Simulation summary

Crystal & Space group & System & Functional & Remark & C_Q(⁴⁵Sc) [MHz] \\
\hline
monoclinic HfO2 & P21/c & F on O's site next to Sc on Hf's site, charge +1, spin 1/2, on the O site with 3 Hf at a mean 2.08 Å, about C1 symmetry, nucleus: Sc with 6 O at 2.09 to 2.21 Å and 1 F at 2.19 Å, part of the defect, 2.16 Å from the atom with the most spin & r2SCAN on HSE06 geometries & not checked against measurements & -17.1 \\
wurtzite AlN & P63mc & Li on Al's site next to Sc on Al's site, charge 0, spin 1, about Cs symmetry, nucleus: Sc with 5 N at 2.02 to 2.88 Å, part of the defect, 4.42 Å from the atom with the most spin & DD-PBE0 on HSE06 geometries & not checked against measurements & -16.6 \\